We ran DFT (r2SCAN) on an O atom (bonded to 3 In at 2.13 to 2.20 Å) in amorphous In-Ga oxide (In:Ga = 3:1) (defect-free, quenched sample 4) (remark: such values missed their lab check; a learned potential made the glass) and found that its ¹⁷O quadrupole coupling constant (C_Q) is -3.49 MHz and its electric field gradient asymmetry parameter is 0.73.
When an O atom (neighbours Zn at 1.96 Å (which has 4 O), In at 2.05 Å (4 O), Zn at 2.13 Å (5 O), In at 2.15 Å (6 O); 3.6 Å from the defect) at an O vacancy holding one H (charge -1; as H on metal; the missing O was bonded to 1 In and 2 Zn; nearest metals Zn at 1.9 Å, Zn at 2.2 Å, In at 2.4 Å, In at 2.8 Å and Zn at 3.1 Å) in amorphous indium gallium zinc oxide with an atomic ratio of In:Ga:Zn = 2:1:3 is calculated with LAK on r2SCAN geometries (remark: such values missed their lab check; a learned potential made the glass; it may ionize in a larger cell; metals trap two of the electrons, and in HSE06 such forms are almost never as stable as charge +1), the ¹⁷O quadrupole coupling constant (C_Q) is 2.72 MHz and the electric field gradient asymmetry parameter is 0.59.
When an O atom (bonded to 3 In and 1 Ga; to 2 In and 1 Ga without the defect; 2.80 Å from the defect) at an O vacancy holding two H (charge 0; as two H on metals; the missing O was bonded to 3 In and 1 Ga; nearest metals Ga at 1.9 Å, In at 2.2 Å, In at 2.3 Å, In at 2.5 Å and In at 3.4 Å) in amorphous In-Ga oxide (In:Ga = 2:1) is calculated with DFT (r2SCAN) (remark: such values missed their lab check; a learned potential made the glass), the ¹⁷O quadrupole coupling constant (C_Q) is 4.27 MHz and the electric field gradient asymmetry parameter is 0.28.
We ran LAK on r2SCAN geometries on an O atom (bonded to 1 In and 2 Ga; 3.16 Å from the defect) at an O vacancy holding one H (charge +1; as H on metal; the missing O was bonded to 1 In and 3 Ga; nearest metals Ga at 2.1 Å, Ga at 2.1 Å, In at 2.2 Å, Ga at 2.4 Å and Ga at 3.2 Å) in amorphous indium-gallium oxide (1:2 In:Ga) (remark: such values missed their lab check; a learned potential made the glass) and found that its ¹⁷O quadrupole coupling constant (C_Q) is 4.55 MHz.
When an O atom (bonded to 2 In and 2 Zn; 3.13 Å from the defect) at an O vacancy holding one H (charge +1; as H on metal; the missing O was bonded to 2 In and 1 Ga; nearest metals Ga at 1.7 Å, In at 2.2 Å, In at 2.3 Å, Zn at 2.7 Å and Zn at 3.5 Å) in amorphous indium gallium zinc oxide with an atomic ratio of In:Ga:Zn = 4:2:3 is calculated with DFT (r2SCAN) (remark: such values missed their lab check; a learned potential made the glass), the ¹⁷O quadrupole coupling constant (C_Q) is -2.06 MHz and the electric field gradient asymmetry parameter is 0.56.
We ran r2SCAN with semicore states on an O atom (bonded to 1 In and 3 Zn at 1.88 to 2.19 Å) in amorphous In-Ga-Zn oxide (In:Ga:Zn = 5:1:6) (defect-free, quenched sample 4) (remark: such values missed their lab check; a learned potential made the glass) and found that its ¹⁷O quadrupole coupling constant (C_Q) is -2.80 MHz.
When an O atom (bonded to 3 In at 2.03 to 2.19 Å) in InGaZnO₄ in a low-density amorphous state at 5.53 g/cm³ (defect-free quenched configuration #4) is calculated with r2SCAN with semicore states (remark: such values missed their lab check; a learned potential made the glass), the ¹⁷O quadrupole coupling constant (C_Q) is -2.82 MHz.
When an O atom (bonded to 1 In and 2 Ga; 3.95 Å from the defect) at interstitial H (charge +1; as a hydroxyl; nearest metals Ga at 2.4 Å, In at 2.7 Å, In at 2.8 Å, Ga at 3.1 Å and Ga at 3.3 Å) in amorphous indium-gallium oxide (1:1 In:Ga) is calculated with LAK on r2SCAN geometries (remark: such values missed their lab check; a learned potential made the glass), the ¹⁷O quadrupole coupling constant (C_Q) is 3.70 MHz.
When an O atom (bonded to 2 In, 1 Ga and 1 Zn; 2.78 Å from the defect) at interstitial H (charge -1; as H on metal; nearest metals Zn at 1.7 Å, In at 2.0 Å, Zn at 2.4 Å, Zn at 3.1 Å and Ga at 3.3 Å) in amorphous indium gallium zinc oxide with an atomic ratio of In:Ga:Zn = 1:1:4 is calculated with LAK on r2SCAN geometries (remark: such values missed their lab check; a learned potential made the glass; usually not the lowest form at this charge), the ¹⁷O quadrupole coupling constant (C_Q) is -1.77 MHz.
We ran DFT (r2SCAN) on an O atom (neighbours In at 2.07 Å (which has 4 O), In at 2.13 Å (5 O), In at 2.16 Å (5 O); 2.73 Å from the defect) at an O vacancy holding two H (charge 0; as two H on metals; the missing O was bonded to 4 In; nearest metals In at 2.0 Å, In at 2.1 Å, In at 2.9 Å, In at 3.2 Å and In at 3.6 Å) in a-In₂O₃ (remark: such values missed their lab check; a learned potential made the glass; the structure isn't a minimum in HSE06) and found that its ¹⁷O quadrupole coupling constant (C_Q) is 5.52 MHz and its electric field gradient asymmetry parameter is 0.39.
When an O atom (bonded to 1 In and 2 Ga; 2.75 Å from the defect) at an O vacancy holding two H (charge 0; as two H on metals; the missing O was bonded to 2 In, 1 Ga and 1 Zn; nearest metals In at 1.8 Å, Ga at 2.1 Å, Zn at 2.4 Å, In at 2.4 Å and In at 3.4 Å) in amorphous indium gallium zinc oxide with an atomic ratio of In:Ga:Zn = 2:3:1 is calculated with HSE06 on r2SCAN geometries (remark: such values missed their lab check; a learned potential made the glass), the ¹⁷O quadrupole coupling constant (C_Q) is 5.09 MHz.
We ran r2SCAN with semicore states on an O atom (bonded to 2 In and 1 Ga at 1.83 to 2.21 Å) in amorphous In-Ga-Zn oxide (In:Ga:Zn = 5:1:3) (defect-free, quenched sample 3) (remark: such values missed their lab check; a learned potential made the glass) and found that its ¹⁷O quadrupole coupling constant (C_Q) is 2.56 MHz.
When an O atom (bonded to 1 In, 2 Ga and 1 Zn at 1.92 to 2.48 Å) in amorphous In-Ga-Zn oxide (In:Ga:Zn = 2:2:1) (defect-free, quenched sample 7) is calculated with DFT (r2SCAN) (remark: such values missed their lab check; a learned potential made the glass), the ¹⁷O quadrupole coupling constant (C_Q) is -2.36 MHz and the electric field gradient asymmetry parameter is 0.78.
When an O atom (bonded to 3 In and 1 Zn at 1.95 to 2.26 Å) in amorphous indium gallium zinc oxide with an atomic ratio of In:Ga:Zn = 2:1:2 (defect-free quenched configuration #2) is calculated with LAK on r2SCAN geometries (remark: such values missed their lab check; a learned potential made the glass), the ¹⁷O quadrupole coupling constant (C_Q) is 1.79 MHz.
When an O atom (bonded to 1 In and 3 Zn; 3.41 Å from the defect) at interstitial H (charge -1; as a hydroxyl; nearest metals Zn at 2.3 Å, Zn at 2.4 Å, Zn at 2.4 Å, Zn at 2.5 Å and In at 2.8 Å) in amorphous indium-zinc oxide (1:5 In:Zn) is calculated with HSE06 on r2SCAN geometries (remark: such values missed their lab check; a learned potential made the glass; it may ionize in a larger cell; metals trap two of the electrons, and in HSE06 such forms are almost never as stable as charge +1), the ¹⁷O quadrupole coupling constant (C_Q) is 2.70 MHz.
When an O atom (bonded to 3 In and 1 Ga; 2.63 Å from the defect) at interstitial H (charge -1; as a hydroxyl; nearest metals Zn at 2.3 Å, In at 2.5 Å, In at 2.6 Å, In at 2.6 Å and In at 2.8 Å) in amorphous indium gallium zinc oxide with an atomic ratio of In:Ga:Zn = 4:1:1 is calculated with HSE06 on r2SCAN geometries (remark: such values missed their lab check; a learned potential made the glass; it may ionize in a larger cell; metals trap two of the electrons, and in HSE06 such forms are almost never as stable as charge +1), the ¹⁷O quadrupole coupling constant (C_Q) is 2.76 MHz.
We ran DFT (r2SCAN) on an O atom (bonded to 1 Ga and 3 Zn; 3.44 Å from the defect) at interstitial H (charge -1; as a hydroxyl; nearest metals Ga at 2.4 Å, In at 2.7 Å, In at 2.9 Å, Zn at 2.9 Å and In at 3.1 Å) in amorphous indium gallium zinc oxide with an atomic ratio of In:Ga:Zn = 2:1:1 (remark: such values missed their lab check; a learned potential made the glass; the structure isn't a minimum in HSE06; it may ionize in a larger cell; metals trap two of the electrons, and in HSE06 such forms are almost never as stable as charge +1; includes a lasting rearrangement of the glass) and found that its ¹⁷O quadrupole coupling constant (C_Q) is 4.83 MHz and its electric field gradient asymmetry parameter is 0.09.
We ran LAK on r2SCAN geometries on an O atom (bonded to 1 In and 2 Ga; 3.90 Å from the defect) at an O vacancy (charge 0; the missing O was bonded to 2 In and 1 Zn; nearest metals In at 1.7 Å, Zn at 1.8 Å, In at 1.9 Å, In at 3.3 Å and Zn at 3.3 Å) in amorphous indium gallium zinc oxide with an atomic ratio of In:Ga:Zn = 3:1:1 (remark: such values missed their lab check; a learned potential made the glass; it may ionize in a larger cell; includes a lasting rearrangement of the glass) and found that its ¹⁷O quadrupole coupling constant (C_Q) is 3.12 MHz.
We ran HSE06 on r2SCAN geometries on an O atom (bonded to 3 Ga at 1.85 to 1.89 Å) in a-Ga₂O₃ (defect-free quenched configuration #2) (remark: such values missed their lab check; a learned potential made the glass) and found that its ¹⁷O quadrupole coupling constant (C_Q) is 5.58 MHz.
We ran HSE06 on r2SCAN geometries on an O atom (bonded to 3 In and 1 Zn; 3.53 Å from the defect) at interstitial H (charge -1; as a hydroxyl; nearest metals In at 2.6 Å, In at 2.6 Å, Ga at 2.7 Å, Zn at 2.8 Å and In at 3.1 Å) in amorphous indium gallium zinc oxide with an atomic ratio of In:Ga:Zn = 3:1:2 (remark: such values missed their lab check; a learned potential made the glass; it may ionize in a larger cell; metals trap two of the electrons, and in HSE06 such forms are almost never as stable as charge +1) and found that its ¹⁷O quadrupole coupling constant (C_Q) is 3.23 MHz.
We ran LAK on r2SCAN geometries on an O atom (bonded to 2 In and 3 Zn; 2.65 Å from the defect) at interstitial H (charge +1; as a hydroxyl; nearest metals Zn at 2.5 Å, In at 2.6 Å, Zn at 2.6 Å, Zn at 2.6 Å and Zn at 2.6 Å) in amorphous In-Zn oxide (In:Zn = 1:3) (remark: such values missed their lab check; a learned potential made the glass) and found that its ¹⁷O quadrupole coupling constant (C_Q) is -1.95 MHz.
We ran DFT (r2SCAN) on an O atom (bonded to 2 Ga and 2 Zn; 3.48 Å from the defect) at interstitial H (charge -1; as a hydroxyl; nearest metals Ga at 2.4 Å, Ga at 2.5 Å, Zn at 2.5 Å, Ga at 2.7 Å and Ga at 2.9 Å) in amorphous gallium-zinc oxide (1:1 Ga:Zn) (remark: such values missed their lab check; a learned potential made the glass; metals trap two of the electrons, and in HSE06 such forms are almost never as stable as charge +1; includes a lasting rearrangement of the glass) and found that its ¹⁷O quadrupole coupling constant (C_Q) is -4.15 MHz and its electric field gradient asymmetry parameter is 0.87.
When an O atom (bonded to 2 Ga and 1 Zn at 1.84 to 2.04 Å) in amorphous indium gallium zinc oxide with an atomic ratio of In:Ga:Zn = 1:1:2 (defect-free quenched configuration #3) is calculated with LAK on r2SCAN geometries (remark: such values missed their lab check; a learned potential made the glass), the ¹⁷O quadrupole coupling constant (C_Q) is 4.61 MHz.
We ran DFT (r2SCAN) on an O atom (bonded to 2 In, 1 Ga and 1 Zn; 3.86 Å from the defect) at an O vacancy (charge 0; the missing O was bonded to 1 In, 1 Ga and 1 Zn; nearest metals Zn at 1.7 Å, In at 2.0 Å, Ga at 2.6 Å, Zn at 3.2 Å and Ga at 3.6 Å) in amorphous indium gallium zinc oxide with an atomic ratio of In:Ga:Zn = 1:3:2 (remark: such values missed their lab check; a learned potential made the glass) and found that its ¹⁷O quadrupole coupling constant (C_Q) is -3.90 MHz and its electric field gradient asymmetry parameter is 0.81.